When YMo4Cu3O12 (yttrium molybdenum copper oxide) (Im-3) is calculated with DFT-PBEsol, the theoretical band gap is 0.00 eV.